Simulation summary

| Formula | System | Theory | Remark | Result |
|---|---|---|---|---|
| Ge(100)-(2×1), with one H on each dimer atom | recoil ejection of GeH from the surface, kick 25° from the outward normal at a random open azimuth to the group GeH as a whole, which has 3 Ge-Ge bonds to the surface and whose Ge lies 1.45 Å below the highest atom, 1.28 nm² cell at 0 K, one trajectory after a recoil of 7.703 eV | r²SCAN molecular dynamics | - | ΔE_pot at 13.2 fs 1.03 eV; ΔE_pot at 28.33 fs 3.10 eV; ΔE_pot at 45.68 fs 4.58 eV; ΔE_pot at 69.37 fs 4.85 eV; ΔE_pot at 99.1 fs 5.92 eV; ΔE_pot at 134.16 fs 6.03 eV |
| a-InGaZnO (In:Ga:Zn = 5:1:6) | O atom (bonded to 1 Ga and 2 Zn; 3.20 Å from the defect) at interstitial H (charge +1; as a hydroxyl; nearest metals Ga at 2.6 Å, In at 2.7 Å, In at 2.8 Å, In at 2.9 Å and Zn at 3.3 Å) | DFT (r2SCAN) | not checked against measurements; a learned potential made the glass; without the cell's charged background, about 0.2 eV higher per unit of positive charge; with the core hole its sign may differ | initial-state contribution to the O 1s binding energy shift from the average over O atoms in the defect-free film -0.12 eV; O 1s binding energy shift in the initial-state approximation, relative to the same atom without the defect 0.06 eV |
| near-interfacial H_i defect in a heterostructure of a-Al2O3 on bixbyite In2O3(001) | 2.6 Å into bixbyite In2O3 from interface 2, bonded to 1 O in charge state +1 and to 1 In in charge state -1 | hybrid DFT (HSE06) | one site in one model; a metastable level; this method missed its lab check | E(0/-1) − EV in bixbyite In2O3 2.18 eV; transition level below conduction band of bixbyite In2O3 (0/-1) 0.42 eV; 0/-1 CTL referenced to the VBM of amorphous Al2O3 1.74 eV; trap depth below the conduction band of amorphous Al2O3, 0/-1 transition 3.70 eV |
| Ir(111) with no preadsorbed species | band of the Ir-H stretch of IrH bonded to 9 Ir (one mode per cell) at the reacting site after the step OH* → O* + H* (earlier: OH is adsorbed alone), cell area 1.0 nm² | r²SCAN+rVV10 | the product may have lower forms | bond length averaged over the stretching bonds 1.590 angstrom; interatomic force constant along the bond axis, from the Cartesian Hessian 16.6 eV/Å² |